DFT results

Crystal  Symmetry  System  Functional  Remark  Result
bare copper(111)  -  reaction HfCl4 → HfCl3* + Cl* at a full inhibitor layer of diethyl sulfide (bound by Et2S → C4H9S* + ½ H2; 2.7 per nm²), less one molecule per cell,, 1.48 nm² slab cell, gas phase at 10 Pa  transition-state theory on optB88-vdW//r2SCAN+rVV10  not checked against measurements; the inhibitors move aside, over an unknown barrier; with estimated vibrations  E_a(from adsorbed state, 250 °C) in the Arrhenius rate law 0.30 eV; log10 of the rate constant from the adsorbed state in s⁻¹ at 250 °C 10.2; log10 k_r (reverse reaction, k_r in s⁻¹) at 250 °C 11.7; log10(forward TOF / s⁻¹) at 250 °C, without the back reaction 4.1
Mo(110), with half a layer of O in threefold hollows (2×1)  -  surface Mo atom (bonded to O and 10 Mo, and to N of the adsorbate; 1.1 Å below the adsorbate-free surface's top heavy atom; one of 2 alike) beside intact adsorbed N2H4, coverage 0.89 per nm²  r2SCAN ΔSCF on r2SCAN+rVV10 geometries  -  Mo 3d5/2 XPS peak position on a Fermi-referenced binding-energy scale calibrated with one measured line 228.03 eV; ΔBE(Mo 3d5/2) vs. the substrate peak 0.13 eV; Mo 3d5/2 initial-state shift vs. the substrate line 0.28 eV; Mo 3d5/2 core-level shift from the substrate line (final-state part only) -0.15 eV
magnesium oxide  #225  substitutional B impurity at the Mg site (B_Mg), each chemical potential set to the energy per atom of the pure element  rev-vdW-DF2 with HSE06 band edges  not checked against measurements  defect formation enthalpy with the Fermi energy at midgap 3.52 eV; equilibrium charge state for a mid-gap Fermi level 1 e
SiH2Cl adsorbed on Si-terminated CoSi2(111)  -  -  optB88-vdW//rev-vdW-DF2  the same calculation in rev-vdW-DF2 missed its lab check  E_f [SiH₄(g)/HCl(g)/H₂(g) reference] -1.72 eV
electron-impact fragmentation of RuO₃F₂ gas into the cation RuO₃F⁺ and the atomic anion F⁻  -  -  B2GP-PLYP-D3(BJ)//ωB97X-D3(BJ)  not checked against measurements; the double hybrid and the other functionals disagree  thermochemical reaction threshold ΔE(0 K) 6.79 eV
titanium aluminum nitride (TiAlN₂)  #141  Au in an interstitial position (Auᵢ), chemically ordered alloy  DFT-r2SCAN  -  q_Bader(Au) -0.41 e; local magnetic moment on Au 0.0 μB; defect relaxation volume 30.5 Å3; d_min(Au-N) 1.96 angstrom; d_min(Au-Al) 2.22 angstrom; d_min(Au-Ti) 2.44 angstrom
alpha-Al2O3  R-3c  Ru on Al's site, net spin 2 μB at charge +1 and 1 μB at charge 0  HISS  such barriers missed their lab check, and real ones can be far lower  Marcus barrier for hole capture in charge state 0 0.95 eV
conversion of aqueous [Ni(H₂O)₆]²⁺ to [Ni(HS)(H₂O)₅]⁺ by uptake of HS⁻ and loss of H₂O  -  ligand, in any protonation state: sulfide  ωB97M-V/SMD//B3LYP-D4 with no outer waters  this method missed its lab check; the method's mean absolute error on like measurements is 8.1 log units  decadic logarithm of the complexation constant at 25 °C 10.6; standard Gibbs free energy of reaction at 25 °C -60.4 kJ/mol
β-silicon nitride  -  Ag in an interstitial position (Agᵢ), N↑ − N↓ equivalent to 0 μB at q = +1 and 1 μB at q = 0  DD-r2SCAN  such values missed their lab check  Franck–Condon shift d_FC in charge state +1, from the geometry of charge state 0 0.88 eV; S_HR in charge state +1, from the geometry of charge state 0 12; effective phonon energy ħΩ in charge state +1, along the +1/0 configuration coordinate 66 meV; Franck–Condon shift d_FC in charge state 0, from the geometry of charge state +1 0.84 eV; S_HR in charge state 0, from the geometry of charge state +1 12; effective phonon energy ħΩ in charge state 0, along the +1/0 configuration coordinate 63 meV
the reaction SiH(CH3)3* → Si(CH3)3* + H* on Ru(0001) precovered with 11.8 Si per nm²  -  1.02 nm² cell  harmonic transition-state theory on optB88-vdW//rev-vdW-DF2  the same calculation in rev-vdW-DF2 missed its lab check on clean surfaces' barriers; the surface itself rearranges; counts from the reactant's rearranged layer; may be too fast, as any rise to the separated fragments isn't counted  log10 of the reactive uptake coefficient per gas-surface collision at T = 300 °C -1.5
the gas-phase dissociation HfCl4(OMe2)⁺ → HfCl4 + Me2O⁺  -  -  ωB97M-V//ωB97X-D3(BJ)  not checked against measurements  ΔE of dissociation at 0 K 0.69 eV
HfO2  Pca21  interstitial H, charge 0, spin 1/2, about C1 symmetry, nucleus: Hf with 7 O at 2.08 to 2.25 Å and 1 H at 2.54 Å, 2.54 Å from the atom with the most spin  DFT-HSE06  hardly checked against measurements for such a metal; this charge is never the stable one; the electron may be partly the host's own; the orbital term is left out, and may be large; the isotropic part lacks core polarization  smallest-magnitude principal value of the ¹⁷⁷Hf hyperfine tensor 1.41 MHz; intermediate-magnitude principal value of the ¹⁷⁷Hf hyperfine tensor 2.62 MHz; hafnium-177 hyperfine interaction tensor eigenvalue farthest from zero 30.8 MHz
amorphous In-Ga oxide (In:Ga = 1:1)  -  Ga atom (bonded to 5 O; 3.76 Å from the defect) at interstitial H (charge -1; as H on metal; nearest metals Ga at 1.6 Å, In at 1.8 Å, Ga at 3.3 Å, In at 3.3 Å and In at 3.5 Å)  LAK on r2SCAN geometries  such values missed their lab check; a learned potential made the glass; usually not the lowest form at this charge; includes a lasting rearrangement of the glass  ⁷¹Ga quadrupole coupling C_Q (eQV_zz/h) -20.2 MHz
an N vacancy near the interface of SiO2 on the polar faces of GaN  -  3.9 Å into the GaN from interface 1, the Ga face, (0001), of GaN against SiO2, at a site bonded to 4 Ga  HISS  one site in one model; not converged with the cell's size; the same calculation in HSE06 missed its lab check  +3/+1 CTL relative to the GaN VBM 0.90 eV
Ir  Fm-3m  free-standing 0.67 nm thick (111) film, 3 atomic layers, with 7.8 N atoms/nm² adsorbed in an ordered layer on the top face  RPBE on rescaled r2SCAN geometries  this method missed its lab check on elements' work functions  electron work function W, mean of the top and bottom sides 5.68 eV
MgCuSn  F-43m  -  r2SCAN with spin–orbit coupling  not checked against measurements  ballistic conductance per unit area across the (001) plane 0.686 ×10¹⁵ S/m²; ballistic conductance per unit area across the (110) plane 0.676 ×10¹⁵ S/m²; ballistic conductance per unit area across the (111) plane 0.704 ×10¹⁵ S/m²; average Sharvin conductance per unit area over all plane orientations 0.689 ×10¹⁵ S/m²
copper dialuminide  #140  Si diffusion via vacancies, substituting for Al, as a complex with a vacant Al site  DFT-r2SCAN  -  Q_Bader(Si), lowest-energy state -0.72 e; local magnetic moment on Si in the most stable configuration 0.0 μB; relaxation volume Ω_rel of the lowest-energy state -5.5 Å3; d_min(Si-Cu) in the lowest-energy configuration 2.47 angstrom; d_min(Si-Al) in the lowest-energy configuration 2.59 angstrom
one iron atom on an unsupported 1H-phase WS₂ monolayer with one sulfur vacancy on the upper side  -  at the first-order saddle point of the penetration path  r2SCAN+rVV10  -  deformation energy, E_def, of the 2D sheet 4.07 eV
gas-phase reaction TiI₄ + N₂H₄ → Ti(NH₂NH)I₃ + HI  -  -  ωB97M-V//ωB97X-D3(BJ)  this method missed its lab check on activation energies  ΔH_TS (298 K, singlet, step 2 of 2, vs. separated reactants) -22.1 kJ/mol
a-In-Ga-O (cation ratio In:Ga = 2:1)  -  O atom (bonded to 3 In and 1 Ga at 1.95 to 2.30 Å), pristine structure from quench run 1  LAK on r2SCAN geometries  such values missed their lab check; a learned potential made the glass  ¹⁷O C_Q -1.20 MHz
a-InGaZnO (In:Ga:Zn = 1:1:2)  -  O atom (bonded to 2 Ga and 1 Zn; 2.75 Å from the defect) at interstitial H (charge -1; as H on metal; nearest metals Ga at 1.6 Å, Zn at 2.1 Å, Ga at 2.6 Å, Zn at 2.7 Å and Ga at 3.1 Å)  DFT-r2SCAN  not checked against measurements; a learned potential made the glass; usually not the lowest form at this charge; without the cell's charged background, about 0.2 eV higher per unit of positive charge; with the core hole its sign may differ  initial-state O 1s core-level binding energy shift relative to the O average in the defect-free film -0.13 eV; initial-state contribution to the O 1s binding energy shift, referenced to the same atom with no defect present -0.34 eV
gaseous V(OH)4  -  name: tetrahydroxovanadium  ωB97M-V//ωB97X-D3(BJ)  not checked against measurements  adiabatic IP 8.11 eV; EA_v 0.58 eV; adiabatic electron affinity E_ea 1.52 eV; vertical electron detachment energy of the anion 2.37 eV
aqueous cleavage of the Ti-N bond of Ti(OH)3-NH2 (a cluster model of the oxidised surface of a nitride of Ti) by HO2⁻ (keeping its O-O bond)  -  3 additional explicit H₂O, etchant at 1 mol L⁻¹, path starting with binding of the new group at the metal center  ωB97M-V/C-PCM//B3LYP-D4  this method missed its lab check; the change with temperature is unreliable; the metal has fewer neighbors than in many solids, so may react far more easily than its film; the metal may hold too few waters; ωB97M-V's barriers on metals are below measured ones  log10 of the Eyring rate constant per bond (s⁻¹) at 80 °C and 1 M etchant 5.3
gas-phase dissociation Zr(OMe)4(CO)⁺ → Zr(OMe)3(CO) + OCH3⁺ (rearranged)  -  -  ωB97M-V//ωB97X-D3(BJ)  not checked against measurements  ΔE of dissociation at 0 K 3.00 eV
Mg-doped anatase TiO₂ (1 Mg substituting for Ti and 1 interstitial Mg per 16 formula units)  -  lowest-energy atomic arrangement found, Pmm2 after optimization at zero stress  r2SCAN+rVV10  not checked against measurements  mean distance between magnesium and its coordinating neighbours 1.998 angstrom; ECN of Mg 5.2; mean distance between titanium and its coordinating neighbours 1.946 angstrom; ECN of Ti 5.8
low-density amorphous InGaZnO₄ (5.53 g/cm³)  -  O atom (neighbours In at 2.05 Å (which has 5 O), In at 2.05 Å (4 O), In at 2.19 Å (6 O); 3.08 Å from the defect) at an O vacancy holding one H (charge 0; as H on metal; the missing O was bonded to 2 In and 1 Zn; nearest metals In at 1.9 Å, In at 2.3 Å, Zn at 2.4 Å, In at 3.2 Å and Zn at 3.3 Å)  LAK on r2SCAN geometries  a learned potential made the glass; this form is never the stable one in HSE06  l = 0 component of the spin population in the atom's PAW augmentation sphere 0.004 electrons; p-electron spin moment of the atom within its PAW sphere 0.084 electrons
non-crystalline GeO₂  -  reaction Ge-O + HF → Ge-F + H-O of one molecule with one Ge-O bond, single reaction site picked for a low TS: breaking bond 1.76 Å, first shell of attacked Ge 4 O, first shell of leaving O 2 Ge, angle at leaving atom 110°  r2SCAN+rVV10  barely checked against measurements; a learned potential made the glass; other bonds change too; probably about 0.2 eV too low, to judge by coupled cluster on molecules; the attacked bond doesn't fully break  activation energy E_a from the lowest-energy pre-reaction state at the bond 0.63 eV
the reaction chain-C6* → 2 CCC* on Rh(111)  -  chain-C6: a chain of bare carbon atoms  harmonic transition-state theory on RPBE//rev-vdW-DF2  the surface itself rearranges  log10 of the rate constant of the forward reaction in s⁻¹ at 200 °C -4.2; log10 of the rate constant of the forward reaction in s⁻¹ at 300 °C -1.4; log10 of the rate constant of the forward reaction in s⁻¹ at 400 °C 0.6; log10 k_b (s⁻¹ per site, unit coverages) at 300 °C 1.9
Ti substituting for Si at the coincidence interface of C54 TiSi2(001) with bcc Ta(110)  -  substituting for Si 2.6 Å from the interface plane, one antisite atom per 1.18 nm², matched at 6:15 surface cells, rotated by 10.7°, Ta strained by 1.6% and 0.2%, with a the shortest axis and c the longest  DFT-r2SCAN  not checked against measurements; an idealized interface, with no sites tried inside the Ta  E_seg relative to a substitutional site in bulk TiSi₂ (negative if bound) -2.01 eV
isolated neutral Mg–Al atom pair  -  lowest electronic state found, relative to the separated-atom limit  scalar-relativistic Hartree-Fock  not checked against measurements  interaction energy ΔE_int at 0.8 Å 101.6 eV; interaction energy ΔE_int at 0.9 Å 64.89 eV; interaction energy ΔE_int at 1 Å 43.71 eV; interaction energy ΔE_int at 1.1 Å 30.92 eV; interaction energy ΔE_int at 1.2 Å 22.73 eV; interaction energy ΔE_int at 1.3 Å 17.17 eV
a-In-Zn-O (cation ratio In:Zn = 5:1)  -  In atom (neighbours O at 2.08, 2.13, 2.22 and 2.22 Å; H at 1.84 Å; nearest metal Zn at 2.97 Å; 1.84 Å from the defect) at an O vacancy holding one H (charge +1; as H on metal; the missing O was bonded to 4 In; nearest metals In at 2.0 Å, In at 2.2 Å, In at 2.8 Å, In at 3.0 Å and In at 3.6 Å)  DFT-r2SCAN  such values missed their lab check, which had only other elements; a learned potential made the glass  quadrupole coupling constant C_Q of ¹¹⁵In -155 MHz; asymmetry η_Q of the quadrupole coupling tensor 0.46
perovskite-type CaTiO₃ co-doped on the Ti sublattice with 1 Al and 1 Ta per 8 formula units  -  lowest arrangement found, stress-free, space group P-1, pseudocubic axes a ≤ b ≤ c, single domain at 0 K and fixed strain  DFT (LDA)  the same calculation in r2SCAN+rVV10 missed its lab check; functionals disagree over twofold along one direction; r2SCAN+rVV10 overestimates undoped CaTiO3's permittivity  mean static dielectric constant ε_0 110; a-axis static dielectric constant 99.5; b-axis static dielectric constant 114; zero-frequency relative permittivity for E ∥ c 116